Computed values

PBEsol predicts that TiAgIn (P6₃/mmc) has a volume of 18.1 Å³ per atom.

r2SCAN gives BeCdSe₂ (P-4m2) (+1% biaxial strain in the (001) plane) a volume of 22.7 Å³ per atom.